PET-OMat-S (machine-learned potential) predicts that NiGaF6 [R-3] has an elastic constant C44 of 61.24 GPa, a Poisson's ratio (Hill average) of 0.136, a longitudinal speed of sound in a polycrystal of 4.912 km/s, a transverse speed of sound in a polycrystal of 3.188 km/s and an elastic Debye temperature of 454.5 K.